Computed values

Formula; Space group; System; Method; Remark; Result
α-quartz germanium dioxide; P3_121, No. 152; nitrogen-on-oxygen substitution adjacent to a nitrogen-on-oxygen substitution (NO–NO); r²SCAN; -; "(+/0) defect level above the top of the valence band 2.31 eV; (0/2−) defect level above the top of the valence band 3.34 eV"
LiN3; C2/m; P on N's site, site 2d at 0 0.5 0.5; r²SCAN with HSE06 band edges; -; "(+/0) defect level above the top of the valence band 1.22 eV; (+/0) defect level below the bottom of the conduction band 3.80 eV; (0/−) defect level above the top of the valence band 2.82 eV; (0/−) defect level below the bottom of the conduction band 2.20 eV; (−/2−) defect level above the top of the valence band 4.33 eV; (−/2−) defect level below the bottom of the conduction band 0.69 eV"
ZB gallium arsenide; -; antisite gallium on the arsenic sublattice adjacent to a beryllium-on-gallium substitution (GaAs–BeGa); HSE; -; "(+/0) defect level above the top of the valence band 0.09 eV; (+/0) defect level below the bottom of the conduction band 1.26 eV; (0/−) defect level above the top of the valence band 0.32 eV; (0/−) defect level below the bottom of the conduction band 1.02 eV; (−/2−) defect level above the top of the valence band 1.18 eV; (−/2−) defect level below the bottom of the conduction band 0.17 eV"
Cu1 S3 Sc1 Sr1; Cmcm, No. 63; antisite copper on the strontium sublattice (CuSr); HSE; -; "(0/−) defect level above the top of the valence band 0.03 eV; (0/−) defect level below the bottom of the conduction band 1.86 eV"
Ca1 O8 V2 Zr1; I-4m2, No. 119; lithium-on-calcium substitution (Li_Ca); DD-RSH-CAM; -; "(0/−) defect level above the top of the valence band 1.76 eV; (0/−) defect level below the bottom of the conduction band 3.59 eV"
Ag1 Al1 Ge2 O6; C2/c, No. 15; fluorine-on-oxygen substitution (FO), 8f lattice site located at 0.12, 0.11, 0.69; HSE; -; "(+/−) defect level above the top of the valence band 2.45 eV; (+/−) defect level below the bottom of the conduction band 0.79 eV"
H1 La1 Po1; P-6m2, No. 187; polonium interstitial (Po_i); HSE; further charges may be stable; "(4+/2+) defect level above the top of the valence band 0.17 eV; (4+/2+) defect level below the bottom of the conduction band 2.06 eV; (2+/+) defect level above the top of the valence band 0.92 eV; (2+/+) defect level below the bottom of the conduction band 1.31 eV; (+/0) defect level above the top of the valence band 1.11 eV; (+/0) defect level below the bottom of the conduction band 1.12 eV"
β-magnesium pyrophosphate; C2/m, No. 12; lithium-on-magnesium substitution (LiMg); r²SCAN with HSE06 band edges; further charges may be stable; "(0/−) defect level above the top of the valence band 1.83 eV; (0/−) defect level below the bottom of the conduction band 5.66 eV"